Calculated properties

r2SCAN+rVV10 gives 6-atom iron cluster on the (111) surface of rhodium (lowest total energy among the structures sampled, no cluster-surface reaction) (remark: this method missed its lab check; the program warned about an electronic state; the slab's magnetism may be an artefact) an energy required to detach a single atom from the cluster onto the bare surface as an isolated adatom of 0.44 eV.
r2SCAN molecular dynamics predicts that a lattice N atom given an initial recoil energy in disilicon dinitride oxide (sinoite structure with c < b < a, coordination 3 Si, 200-atom supercell at 0 K, recoil ≈3° away from [010], 26° from the nearest bond vector, path missing the N atom 2.8 Å ahead by 0.6 Å) has a maximum displacement of the primary knock-on atom after a recoil of 11.9 eV of 0.98 Å, a maximum displacement of the primary knock-on atom after a recoil of 14.3 eV of 1.13 Å, a maximum displacement of the primary knock-on atom after a recoil of 17.2 eV of 1.36 Å, a maximum displacement of the primary knock-on atom after a recoil of 20.6 eV of 1.69 Å, a maximum displacement of the primary knock-on atom after a recoil of 24.8 eV of 2.21 Å and a maximum displacement of the primary knock-on atom after a recoil of 27.1 eV of 2.85 Å.
transition-state theory on r2SCAN+rVV10 predicts that the ligand transfer F* + CH3OH → OCH3* + HF, which hands OCH3 to a top Zn atom (originally bonded to 4 F and 1 O) on F-terminated wurtzite ZnO(10-10) with 11.9 F/nm² (lateral cell area of 1.34 nm²) (remark: this method missed its lab check on barriers; a higher saddle may lie on the way; the products lie above the transition state; the surface is metastable, as it has a lower form) has a log10 of the reaction rate per free site (s⁻¹) from the gas at 1 Torr and 350 °C of 4.8, a log10 of the surface reaction rate constant in s⁻¹ at 150 °C, from the adsorbed state of 6.6, a log10 of the surface reaction rate constant in s⁻¹ at 250 °C, from the adsorbed state of 8.0 and a log10 of the surface reaction rate constant in s⁻¹ at 350 °C, from the adsorbed state of 8.9.
transition-state theory on RPBE//r2SCAN+rVV10 gives the etch step (*O)2SiF2 + HCl(g) → (*O)SiClF2 + *OH (HCl breaking the Si-O back bond; once the site has reacted with 1 HF) on α-cristobalite SiO2(101) with 4.9 NH2 per 100 Å² (periodic slab with a lateral area of 1.63 nm²) (remark: r2SCAN+rVV10 missed its lab check on barriers; the surface is metastable, as it has a lower form; this method's largest rise lies between other states) a log10 of the reaction rate per free site in s⁻¹ from the gas phase at 1 Torr and 25 °C of -22.2, a log10 of the reaction rate per free site in s⁻¹ from the gas phase at 1 Torr and 250 °C of -11.8 and a log10 of the reaction rate per free site in s⁻¹ from the gas phase at 1 Torr and 600 °C of -6.2.
r2SCAN+rVV10 predicts that Sr,Mo-codoped polar orthorhombic HfO2 (Pca2₁) with 3.12% Sr and 3.12% Mo on the cation sites (zero stress, single Hf30SrMoO64 SQS, homogeneous polarization switching via Pbcm, O ions crossing the cation planes) (remark: not checked against measurements) has a ΔE_sw (switching barrier) of 154.8 meV per formula unit, a total energy change on polarization reversal with the dopant configuration frozen of 1.6 meV per formula unit and a c-axis spontaneous polarization, half the polarization change on switching of 68.3 μC cm⁻².
r2SCAN with semicore states gives a Ga atom (bonded to 4 O at 1.81 to 1.86 Å) in amorphous mixed oxide of indium, gallium and zinc in the atomic proportions 2:1:3 (no defects, quench #7) (remark: such values missed their lab check; a learned potential made the glass) a C_Q(⁷¹Ga) of 10.2 MHz.
HSE06 predicts that a Rh-for-Zr substitution in ordered Hf0.5Zr0.5O2 in P-1 (atomically ordered alloy) (remark: this charge state isn't settled) has a closest rhodium–oxygen distance, charge state +3 of 1.81 Å, a rhodium displacement from the lattice site in the +3 charge state of 0.43 Å, a closest rhodium–oxygen distance, charge state +1 of 1.89 Å, a rhodium displacement from the lattice site in the +1 charge state of 0.20 Å, a closest rhodium–oxygen distance, charge state 0 of 1.93 Å and a rhodium displacement from the lattice site in the 0 charge state of 0.21 Å.
B2GP-PLYP-D3(BJ)//ωB97X-D3(BJ) predicts that the gas-phase dissociation Sc(OH)(OEt)2 → Sc(OH)(OEt) + OEt (remark: not checked against measurements; a structure keeps a stray imaginary mode) has a bond dissociation energy at 0 K of 4.94 eV.
PBEsol predicts that the magnesium impurity atom on the (111) facet of copper in Fm-3m (Mg_Cu substitution in the A-step edge row, unreconstructed (557) vicinal with 12.4 Å wide terraces, 1 Mg per 7.6 Å of step) (remark: converged only to about 0.04 eV) has a work-function shift Δφ with respect to the clean surface of -0.21 eV.
r²SCAN predicts that an O atom (bonded to 4 Zn; 2.90 Å from the defect) at an O vacancy holding one H (charge +1; as H on metal; the missing O was bonded to 2 Ga and 1 Zn; nearest metals Ga at 1.7 Å, Zn at 2.0 Å, Ga at 2.9 Å, Zn at 3.1 Å and Ga at 3.4 Å) in amorphous oxide of Ga and Zn in the atomic ratio 1:5 (remark: such values missed their lab check; a learned potential made the glass) has an oxygen-17 quadrupolar coupling C_Q of 2.56 MHz and a quadrupole asymmetry parameter η of 0.47.
transition-state theory on r2SCAN+rVV10 gives a single H adatom on Au(111) (remark: this method missed its lab check on barriers; only a scale, as the barrier is under 3 kT) a hop frequency per pathway in the easiest direction at 25 °C of 1.6e+12 s⁻¹, a hop frequency per pathway in the easiest direction at 100 °C of 2.3e+12 s⁻¹, a hop frequency per pathway in the easiest direction at 250 °C of 3.7e+12 s⁻¹ and a hop frequency per pathway in the easiest direction at 400 °C of 4.7e+12 s⁻¹.
HISS predicts that O interstitial in amorphous In-Ga-O (In:Ga = 1:1) (at a site where it rests at charge 0 as a peroxide ion, with O bonded to In at 2.17 Å, In at 2.19 Å, and O bonded to Ga at 1.96 Å, Ga at 2.20 Å, In at 2.29 Å, Fermi level at the conduction band minimum, against ½O2) (remark: a learned potential made the glass; not checked against measurements, and a related check on crystals missed; one site in one model; includes a lasting rearrangement of the glass) has an energy required to form the defect in charge state -2 of -1.68 eV.
PBEsol on HSE06 geometries predicts that a Tc-for-Al substitution in α-alumina in R-3c (charge -1, spin 1/2, about C3 symmetry, nucleus: Tc with 6 O at 2.07 to 2.10 Å, part of the defect and with the most spin) has an atomic spin population (Voronoi partitioning) of 0.788 electrons.
RPBE//rev-vdW-DF2 predicts that the reaction SiH3CH3* → CH3* + SiH3* on Ni-terminated δ-Ni2Si(100) (axes b < a < c) precovered with 7.6 CH3 per nm² (simulation cell of 1.05 nm² in the surface plane) (remark: the layer rearranges into a higher form than its reference, and a lower one may exist; the search may have missed a lower arrangement of the layer; only an estimate, as no saddle converged; it binds differently on the clean surface; the clean surface's value is doubtful) has an E_TS(covered) − E_TS(clean), both relative to the gas phase of 3.56 eV.
RPBE-D3(0) on r2SCAN+rVV10 geometries predicts that one H atom on free-standing monolayer 1H-WSe2 with two Se vacancies, one in each face and as close as they can be (at the transition state for passing through) has a magnetic moment from the integrated net spin density of 1 μ_B.
transition-state theory on r2SCAN+rVV10 predicts that the reaction Si-C + H2S → Si-SH + H-C of one molecule with one Si-C bond in Si42C10O64 model of amorphous silicon oxycarbide containing 9 at.% carbon and no hydrogen (attack at Si bearing 3 O and 1 C, at one 1.94 Å bond selected for a low-energy TS, leaving C attached to 4 Si with its other bonds at 106°, 110° and 114° to this one) (remark: not checked against measurements; the glass is a bond-switching model; no tunnelling or back reaction) has a log10 of the pre-exponential factor in s⁻¹ at 25 °C, including the zero-point contribution of 10.7, a common logarithm of the rate constant in s⁻¹ at T = 400 °C, given a molecule neighboring the bond of -6.0, a log10(r/s⁻¹) for the per-bond rate r at 400 °C and an equilibrium gas pressure of 1 bar of -8.8, a log10 of the pre-exponential factor in s⁻¹ at 400 °C, including the zero-point contribution of 10.5, a common logarithm of the rate constant in s⁻¹ at T = 900 °C, given a molecule neighboring the bond of 1.0 and a log10(r/s⁻¹) for the per-bond rate r at 900 °C and an equilibrium gas pressure of 1 bar of -3.0.
binary-encounter-Bethe (BEB) theory on Hartree-Fock orbitals with an ωB97M-V threshold gives gaseous ZnEt2(py) (name: diethyl(pyridine)zinc) (remark: this method missed its lab check) a maximum total electron-impact ionization cross section of 26.2 Å².
r2SCAN+rVV10 predicts that 2H-phase MoTe2 (P63/mmc) with 1.56% Br-for-Te substitution (dopant concentration 4.1×10²⁰ cm⁻³) (bulk layered crystal, periodic array of neutral dopants, at the undoped r2SCAN+rVV10 lattice, a competing form, site symmetry m) (remark: not checked against measurements) has an E_rel vs. the preferred configuration of 3m site symmetry of -0.03 eV, an interatomic distance from Br averaged over its first nearest neighbors (1NN) of 2.657 Å, a shortest bond length around Br of 2.627 Å, a max. Br NN distance of 2.672 Å, a Br off-centering distance of 0.16 Å and a total magnetic moment per dopant of 0.99 μ_B.
r2SCAN+rVV10 gives the band of the rock of CH3 bonded to N (mixed with the rock of CH3 bonded to C; the lower in wavenumber of 2 such; 2 modes per cell) at the reacting site after the step Ge-H* + Hf(NEtMe)4 → Ge-NEtMe* + HfH(NEtMe)3 on dimerized Ge(100) slab (2×1 reconstruction, one terminal H per dimer atom) (lateral cell size 1.3 nm²) (remark: the product may have lower forms) an intensity-weighted band centre (harmonic) of 1126 1/cm and a harmonic frequency with H replaced by D of 907 1/cm.
rev-vdW-DF2 gives inward diffusion of O at the Si/Ti-terminated TiSi(210) surface (axes b < c < a, the most weakly bound atom of an adsorbed layer of 5.1 O atoms/nm² (5 per cell), with the others left on the surface, from its most stable site on the surface to that up to 2.15 Å deep) (remark: not checked against measurements; the saddle leads to a state with a displaced host atom) an overall barrier height excluding zero-point energy of 1.69 eV, a ZPE-corrected barrier minus uncorrected barrier of -0.03 eV and a pre-exponential factor at 300 °C of 7.4e+12 s⁻¹.
DD-PBE0 on HSE06 geometries predicts that a Ge–B defect pair (Ge_Si–B_C) in 4H-silicon carbide (4H polytype, charge +1, spin 1, on the hexagonal site of Si and the quasi-cubic site of C, about C1 symmetry, nucleus: Si with 3 C at 1.88 to 1.89 Å and 1 B at 1.93 Å, 1.93 Å from the atom with the most spin) (remark: the ground state is unsure; the isotropic part lacks core polarization) has a ²⁹Si isotropic hyperfine coupling constant of 15.4 MHz and a ²⁹Si anisotropic hyperfine parameter b (with A∥ = a + 2b) of 0.34 MHz.
r²SCAN gives an O atom (bonded to 1 In and 2 Ga; 2.77 Å from the defect) at an O vacancy holding two H (charge 0; as two H on metals; the missing O was bonded to 2 Ga and 1 Zn; nearest metals Ga at 1.6 Å, Ga at 2.1 Å, Zn at 2.1 Å, Ga at 3.2 Å and In at 3.5 Å) in amorphous In-Ga-Zn oxide (In:Ga:Zn = 10:1:1) (remark: not checked against measurements; a learned potential made the glass; includes a lasting rearrangement of the glass; with the core hole its sign may differ) an initial-state contribution to the O 1s binding energy shift from the average over O atoms in the defect-free film of -0.20 eV and an initial-state O 1s core-level binding energy shift relative to the same atom in the defect-free structure of -0.16 eV.
r2SCAN molecular dynamics gives one impact of a neutral 75 eV Ar atom on (100)-oriented Si slab with a 2×1 reconstruction and every dimer atom singly terminated by F (normal incidence, impact parameter 1.31 Å to Si (2.5 Å below the top) and 0.63 Å to another Si (3.9 Å below the top), slab at 0 K, depths below the host's highest atom, negative above it) (remark: one trajectory, not a mean) an E_k(slab) after 0.7 fs of 0.00 eV, an E_k(slab) after 4.1 fs of 0.00 eV, an E_k(slab) after 7.5 fs of 0.00 eV, an E_k(slab) after 11 fs of 0.04 eV, an E_k(slab) after 14.4 fs of 0.19 eV and an E_k(slab) after 17.9 fs of 0.37 eV.
PBEsol gives diffusion of the F interstitial or interstitialcy along the Σ3 (111)[1-10] symmetric tilt grain boundary in rock-salt TiN (remark: not checked against measurements) a diffusion barrier along [1-10] of 2.38 eV, a diffusion barrier along [11-2] of 2.38 eV, a lowest activation energy for migration along the boundary minus that in the bulk of 1.20 eV and a migration barrier in the easiest direction minus the bulk's, plus the segregation energy of -0.77 eV.
r2SCAN+rVV10 gives a C atom (in a molecule with no bond to the surface; bonded to H, 2 C and Ru; one of 8 alike) of intact adsorbed Ru(EtCp)2 on β-Si3N4(0001) with 6.0 NH2 and 6.0 NH per nm² (coverage 0.67 per nm²) a d_C-H of 1.08 Å, a r(C-C) of 1.43 Å, a d_C-Ru of 2.18 Å and a vertical distance above the highest heavy atom of the adsorbate-free surface of 4.7 Å.
HSE06 gives an Al–Al defect pair (Al_In–Al_In) in cubic indium oxide (charge +1, spin 1/2, on the In site with 6 O at a mean 2.18 Å and the In site with 6 O at a mean 2.19 Å, about C1 symmetry, nucleus: In with 6 O at 2.11 to 2.34 Å, 2.34 Å from the atom with the most spin) (remark: the isotropic part lacks core polarization) a Fermi contact hyperfine parameter a of ¹¹⁵In of -57.8 MHz and a ¹¹⁵In anisotropic HF coupling A_aniso (A∥ = A_iso + 2A_aniso) of -0.53 MHz.
ωB97X-D3(BJ) predicts that the reactant complex of the gas-phase abstraction Mo((CH3)3CN)2(N(CH3)2)2 + OH → Mo(CH3C(CH2)(CH3)N)((CH3)3CN)(N(CH3)2)2 + H2O (total electron spin 1/2) has a C–H distance (bond broken in the reaction) of 1.10 Å, a carbon-hydrogen bond order from Mayer analysis for the bond that the reaction breaks of 0.96, an O–H distance (bond formed in the reaction) of 3.59 Å and a Mayer bond index of the O-H bond that the reaction creates of 0.00.
r2SCAN+rVV10 predicts that a free-standing ZrO2 slab (parent phase: tetragonal P42/nmc, orientation: (001), cation layers: 2) (indices for (a, b, c) = (3.6, 3.6, 5.2) Å, 2 H2O(ads) per 26 Å² on each side) (remark: not checked against measurements; it may have no barrier to the lower form; sensitive to the arrangement of H; only metastable) has a mean cation Bader charge Q_B in cation layer 1 from the higher-vacuum-level side of 2.71 e and a mean cation Bader charge Q_B in cation layer 2 from the higher-vacuum-level side of 2.68 e.
ωB97X-D3(BJ) predicts that gaseous Zr(OMe)4(PH3)⁺ (doublet, in loosely held pieces, cation of: tetramethoxo(phosphine)zirconium) has a minimum interatomic separation between Zr and O of 1.894 Å and a r(Zr-P) of 4.716 Å.
HSE06 gives an added N atom (bonded to 1 O at 1.49 Å, 1 Zr at 2.02 Å and 1 Hf at 2.14 Å; 0.6 Å into the orthorhombic Hf0.5Zr0.5O2 from the interface) at an O vacancy with added N (charge +1; 0.6 Å into the orthorhombic Hf0.5Zr0.5O2 from the interface) in a stack of orthorhombic Hf0.5Zr0.5O2(100) film on an amorphous SiO2 substrate (remark: one small model of the interface; the alloy is an ordered stand-in; includes a wider rearrangement of the stack) an IAO partial charge on N in the ground state of -0.54 e.
r²SCAN gives Al_Zr near the a-ZrO2/a-Al2O3 interface (2.7 Å into the amorphous ZrO2 from interface 1, at a site bonded to 8 O, Fermi level at the VBM of amorphous ZrO2, against fcc Al and hcp Zr) (remark: one site in one model; includes a wider rearrangement of the stack; not checked against measurements) a formation energy of the +1 charge state of 3.38 eV.
r2SCAN+rVV10 predicts that the reaction La(OiPr)2* + F* + iPrOH(g) → La(OiPr)3* + HF(g) at a top La atom (originally bonded to 9 F) on (0001) facet of LaF3 (lateral cell area of 1.33 nm²) (remark: not checked against measurements) has a ligand uptake energy (negative = exothermic) of 0.45 eV.